{"formula": "Au4VHf", "sg": "P4/mmm", "xc": "DFT (r2SCAN)", "volume [Å³/atom]": 17.6}
{"formula": "HfCr2CaO6", "sg": "R3", "case": "v_{Cr}^0 defect (site 2 of 2), 40-atom host supercell, chemical potentials taken from the elemental phases", "xc": "TM", "remark": "doubtful: it includes the strain energy of another functional's geometry", "formation energy [eV]": 4.57}
{"formula": "PdPt6Ru", "sg": "P4/mmm", "xc": "rev-vdW-DF2", "density of states within about 0.4 eV of the Fermi level [states/eV per atom]": 1.432}
{"formula": "PtAg2Cu3", "sg": "Pmmm", "case": "(110) surface, 6.6 Å film", "xc": "r2SCAN+SOC", "work function [eV]": 4.79}
{"formula": "monoclinic zirconium(IV) molybdate", "sg": "C2/c", "case": "W_{Mo} defect, site fraction 1/8", "xc": "hybrid DFT (HSE06)", "remark": "doubtful: the cell isn't fully relaxed", "substitution energy [eV]": -0.73}
{"formula": "AlGa2NP2(100) slab", "sg": "I-4m2", "case": "film 7.3 angstroms in thickness", "xc": "HISS", "ionization energy [eV]": 5.91}
{"formula": "V4Fe5Ga", "sg": "P4/mmm", "case": "(110) surface, 4.0 Å film", "xc": "DFT (r2SCAN)", "remark": "doubtful", "calculated band gap [eV]": 0.00}
{"formula": "AlAg3Au4", "sg": "P4/mmm", "case": "Al_{Au}^0 defect (12-fold site), 32-atom host supercell, chemical potentials taken from the elemental phases", "xc": "AM05", "remark": "doubtful: it includes the strain energy of another functional's geometry", "formation energy [eV]": -0.33}
{"formula": "In2Ga4PAs5", "sg": "P3m1", "xc": "r2SCAN+rVV10", "calculated widest gap near the Fermi level [eV]": 0.451, "calculated gap between filled and empty levels [eV]": 0.451}
{"formula": "YScCu", "sg": "I4mm", "case": "(110) surface, 14.1 Å film", "xc": "r2SCAN+D3(BJ)-ATM", "density of states within about 0.2 eV of the Fermi level [states/eV per atom]": 1.152}
{"formula": "Hf2NiGeSi", "sg": "C2/m", "case": "(010) surface, 7.7 Å film", "xc": "hybrid DFT (HSE06)", "calculated band gap [eV]": 0.00}
{"formula": "Rh3Mn2La2B4", "sg": "Fmmm", "xc": "MACE-MPA-0 (machine-learned potential)", "shear modulus (Hill average) [GPa]": 59.88, "Young's modulus (Hill average) [GPa]": 158.0, "highest zone-centre vibration of the computed cell [cm⁻¹]": 639.5, "energy of mixing from La2Mn5B4 and La2Rh5B4 in the Fmmm structure [meV/atom]": 47.53, "Poisson's ratio (Hill average)": 0.319, "longitudinal speed of sound in a polycrystal [km/s]": 5.379}
{"formula": "Cr2CoSe4(110) slab", "sg": "C2/m", "case": "film 3.4 angstroms in thickness", "xc": "MACE-MPA-0 (machine-learned potential)", "surface energy [J/m2]": 0.43}
{"formula": "Cu2HgSiS4", "sg": "Pmn21", "xc": "r2SCANh", "calculated widest gap near the Fermi level [eV]": 1.421, "calculated gap between filled and empty levels [eV]": 1.421}
{"formula": "SnCd4GeO8", "sg": "C2/m", "case": "Ge_{i}^0 defect, 28-atom host supercell, chemical potentials taken from the elemental phases", "xc": "DFT (r2SCAN)", "formation energy [eV]": 1.93}
{"formula": "Zn3Cd3S4Se2", "sg": "P-4m2", "case": "v_{Zn}^0 defect (next to 4 S), 24-atom supercell", "xc": "rev-vdW-DF2", "remark": "doubtful: the moment doesn't fit the electron count, so bands are partly filled on this k-mesh", "calculated widest gap near the Fermi level [eV]": 1.089, "calculated gap between filled and empty levels [eV]": 0.000}